According to DFT-PBEsol, Ga4 In1 N3 P1 Sb1 (space group Cm) has a volume per atom of 16.4 Å³ per atom.
According to PET-OMat-S (machine-learned potential), Nb8 Ru1 (space group I4/mmm) has a bulk modulus B of 187 GPa.